HfTi5N6 [P2/m], -3.6% biaxial strain in the (001) plane | PBEsol | average DOS within approximately ±0.4 eV of the Fermi level: 0.368 states/eV per atom | energy difference ΔE with respect to the unstrained lattice: 45.85 meV/atom | mean in-plane stress σ<sub>∥</sub> (positive = tensile): -21.80 GPa